First-principles data

formula & symmetry & theory & remark & result \\
\hline
monoclinic LiZn2GaO4 & Pc, no. 7 & DFT-r2SCAN & - & hole mass in the heaviest direction 3.22 mₑ; holes' distance to the next band at their edge 0.01 eV; electrons' least distance to the next band, among the states near their edge 3.78 eV; holes' least distance to the next band, among the states near their edge 0.00 eV \\
cubic lithium zinc antimonide & F-43m, no. 216 & DFT-r2SCAN & - & hole mass in the heaviest direction 0.26 mₑ; holes' distance to the next band at their edge 0.00 eV; electrons' least distance to the next band, among the states near their edge 0.18 eV; holes' least distance to the next band, among the states near their edge 0.00 eV; mean mass of the heavier carrier 0.29 mₑ \\
rhombohedral NaGe2H2(OH) & R-3m, no. 166 & r2SCAN+rVV10 & or more & hole mass in the heaviest direction 50 mₑ \\
monoclinic germanium dichloride & C2/c, no. 15 & DFT-r2SCAN & - & hole mass in the heaviest direction 2.24 mₑ; holes' distance to the next band at their edge 0.54 eV; electrons' least distance to the next band, among the states near their edge 0.00 eV; holes' least distance to the next band, among the states near their edge 0.46 eV; mean mass of the heavier carrier in r2SCAN 0.61 mₑ; ratio of the heavier carrier's mean mass to the lighter one's in r2SCAN 1.10 \\
tetragonal Sr4Bi2O & I4/mmm, no. 139 & r2SCAN+rVV10 & - & hole mass in the heaviest direction 1.33 mₑ; holes' distance to the next band at their edge 0.00 eV; electrons' least distance to the next band, among the states near their edge 0.31 eV; holes' least distance to the next band, among the states near their edge 0.00 eV; mean mass of the heavier carrier 0.41 mₑ \\
1T-Sc2CCl2 & - & r2SCAN+rVV10 & - & hole mass in the heaviest direction 44.67 mₑ; holes' distance to the next band at their edge 0.00 eV; electrons' least distance to the next band, among the states near their edge 2.95 eV; holes' least distance to the next band, among the states near their edge 0.00 eV; mean hole mass within the layers 1.29 mₑ \\
trigonal CsAu3Te2 & P-3m1, no. 164 & r2SCAN+rVV10 & - & hole mass in the heaviest direction 1.36 mₑ; holes' distance to the next band at their edge 0.00 eV; electrons' least distance to the next band, among the states near their edge 0.88 eV; holes' least distance to the next band, among the states near their edge 0.00 eV \\
orthorhombic Y3GaO6 & Cmc21, no. 36 & DFT-r2SCAN & - & hole mass in the heaviest direction 15.61 mₑ; holes' distance to the next band at their edge 0.20 eV; electrons' least distance to the next band, among the states near their edge 0.85 eV; holes' least distance to the next band, among the states near their edge 0.10 eV; distance from the electrons' edge to the other spin's 0.00 eV; distance from the holes' edge to the other spin's 0.00 eV \\
orthorhombic NaTh2As3 & Immm, no. 71 & r2SCAN+rVV10 & - & hole mass in the heaviest direction 0.73 mₑ; holes' distance to the next band at their edge 0.44 eV; electrons' least distance to the next band, among the states near their edge 1.26 eV; holes' least distance to the next band, among the states near their edge 0.03 eV; mean mass of the heavier carrier 0.57 mₑ; contrast between the electrons' and the holes' directions 4.6 \\
cubic double perovskite strontium gallium tantalate & - & DFT-r2SCAN & - & hole mass in the heaviest direction 1.88 mₑ; holes' distance to the next band at their edge 0.00 eV; electrons' least distance to the next band, among the states near their edge 0.00 eV; holes' least distance to the next band, among the states near their edge 0.00 eV; distance from the electrons' edge to the other spin's 0.00 eV; distance from the holes' edge to the other spin's 0.00 eV \\
Bi12SiO20 & I23 & DFT-r2SCAN & - & hole mass in the heaviest direction 1.67 mₑ; holes' distance to the next band at their edge 0.01 eV; electrons' least distance to the next band, among the states near their edge 0.00 eV; holes' least distance to the next band, among the states near their edge 0.00 eV; distance from the electrons' edge to the other spin's 0.00 eV; distance from the holes' edge to the other spin's 0.00 eV \\
tetragonal LiMnAs & P4/nmm, no. 129 & r2SCAN+rVV10 & - & hole mass in the heaviest direction 8.59 mₑ; holes' distance to the next band at their edge 0.00 eV; electrons' least distance to the next band, among the states near their edge 0.00 eV; holes' least distance to the next band, among the states near their edge 0.00 eV \\
tetragonal Na2BaSnS4 & I-42m, no. 121 & DFT-r2SCAN & - & hole mass in the heaviest direction 1.42 mₑ; density-of-states mass of the holes 2.08 mₑ; holes' distance to the next band at their edge 0.22 eV; holes' least distance to the next band, among the states near their edge 0.15 eV; ratio of the heavier carrier's mean mass to the lighter one's 2.73; mean mass of the heavier carrier 1.35 mₑ \\
hexagonal NaBaBi & P-62m, no. 189 & r2SCAN+rVV10 & - & hole mass in the heaviest direction 0.87 mₑ; holes' distance to the next band at their edge 0.24 eV; electrons' least distance to the next band, among the states near their edge 0.15 eV; holes' least distance to the next band, among the states near their edge 0.16 eV; mean mass of the heavier carrier 0.31 mₑ; contrast between the electrons' and the holes' directions 9.8 \\
orthorhombic ScSI & Pmmn, no. 59 & DFT-r2SCAN & - & hole mass in the heaviest direction 1.24 mₑ; holes' distance to the next band at their edge 0.35 eV; electrons' least distance to the next band, among the states near their edge 0.00 eV; holes' least distance to the next band, among the states near their edge 0.28 eV; distance from the electrons' edge to the other spin's 0.00 eV; distance from the holes' edge to the other spin's 0.00 eV \\
orthorhombic tin(II) bromide iodide & Pnma, no. 62 & r2SCAN+rVV10 & - & hole mass in the heaviest direction 1.545 mₑ; holes' distance to the next band at their edge 0.00 eV; limited density-of-states mass of the electrons 1.52 mₑ \\